Crystal	System	Functional	Remark	Result
polar o-phase (Pca21) Hf0.5Zr0.5O2 (111) film with 5 layers of metal ions and vacuum on both sides	each surface takes up 4 O as peroxide per 45 Å² cell, polar direction c, Hf and Zr ordered in alternate layers	one-shot HSE06 on r2SCAN+rVV10 orbitals and geometries	not checked against measurements	change in ionisation energy from the bare film (from the bulk band edge, mean of both faces) 0.75 eV
monoclinic HfO2	Ti-In pair (TiHf–InHf), charge 0, spin 1/2, about C1 symmetry, nucleus: O with 1 Ti at 1.89 Å and 2 Hf at 2.15 to 2.19 Å, 2.59 Å from the atom with the most spin	HSE06 hybrid DFT	a lower, rearranged state exists	net p spin on the atom (in its PAW sphere) 0.068 electrons
aqueous-phase F⁻ attack that cleaves the Si–N bond of the SiN_x model cluster SiF3-NHSi(NH2)3	associative attack at 1 molar etchant, with 3 more water molecules included explicitly	ωB97M-V/C-PCM//B3LYP-D4	this method missed its lab check	Gibbs energy of the third intermediate relative to the separated reactants (adduct, 25 °C) 0.0 kJ/mol; Gibbs energy of the fourth transition state relative to the separated reactants (H transfer, 25 °C) 17.7 kJ/mol; Gibbs energy of the fourth intermediate relative to the separated reactants (adduct, 25 °C) -49.6 kJ/mol; Gibbs energy of the fifth transition state relative to the separated reactants (Si-N breaks, 25 °C) -23.1 kJ/mol; Gibbs energy of the product complex relative to the separated reactants (25 °C) -51.1 kJ/mol
4H-SiC	vacancy-F pair (VC–FC), on two quasi-cubic C lattice sites, total spin moment 0 μB in the +1 charge state and 1 μB in the 0 charge state, a metastable rather than ground state in the +1 charge state	r2SCAN meta-GGA	one vibration describes it poorly; such barriers missed their lab check, and real ones can be far lower	classical capture barrier from the configuration-coordinate curves (hole capture at charge 0) 1.58 eV; Marcus capture barrier (hole capture at charge 0) 0.47 eV
amorphous In-Ga-Zn-O (In:Ga:Zn = 1:3:6)	Ga atom (with a share of the trapped electrons; neighbours O at 1.91, 1.92 and 1.96 Å; nearest metal Zn at 2.49 Å; 1.54 Å from the defect) at an O vacancy with one H 2.9 Å away (charge -1; as H on metal; the missing O was bonded to 1 Ga and 2 Zn; the metals nearest to the vacant site are Ga at 1.5 Å, Zn at 1.7 Å, Zn at 1.8 Å, Zn at 2.7 Å and Ga at 3.3 Å)	HSE06 ΔSCF on r2SCAN geometries	not checked against measurements; a learned potential made the glass; metals trap two of the electrons, and in HSE06 such forms are almost never as stable as charge +1; without the cell's charged background, about 0.2 eV higher per unit of positive charge	core-level Ga 2p binding-energy shift (relative to its element's mean in the defect-free film) -0.52 eV
amorphous ternary oxide containing indium and gallium in a mole ratio of 3 to 1	O atom (bonded to 3 In and 1 Ga; 3.50 Å from the defect) at an O vacancy (charge +2; the missing O was bonded to 2 In and 1 Ga; nearest metals Ga at 2.3 Å, In at 2.5 Å, In at 2.5 Å, Ga at 2.6 Å and In at 2.9 Å)	r2SCAN meta-GGA	not checked against measurements; a learned potential made the glass; without the cell's charged background, about 0.2 eV higher per unit of positive charge; with the core hole its sign may differ	initial-state O 1s binding-energy shift (relative to its element's mean in the defect-free film) 0.69 eV; initial-state O 1s binding-energy shift (relative to the same atom without the defect) 0.29 eV
Sc-doped tetragonal (P42/nmc) HfO2 with Sc on 6.25% of cation sites and compensating vacancies on 1.56% of O sites	polar-phase (111) in-plane lattice, ε_∥ = +3%, this phase in its lowest-energy epitaxial orientation, single quasirandom Hf30Sc2O63 supercell	DFT (PBEsol)	the same calculation in r2SCAN+rVV10 missed its lab check; the tetragonal cell is distorted, and is tetragonal only on average	energy relative to the polar Pca21 film -0.3 meV per formula unit
amorphous ternary oxide containing indium and gallium in a mole ratio of 2 to 1	O atom (bonded to 4 In; 3.87 Å from the defect) at interstitial H (charge -1; as a hydroxyl; nearest metals In at 2.8 Å, In at 2.8 Å, In at 3.0 Å, In at 3.0 Å and In at 3.2 Å)	LAK on r2SCAN geometries	such values missed their lab check; a learned potential made the glass; metals trap two of the electrons, and in HSE06 such forms are almost never as stable as charge +1; includes a lasting rearrangement of the glass	quadrupole coupling C_Q of ¹⁷O 1.50 MHz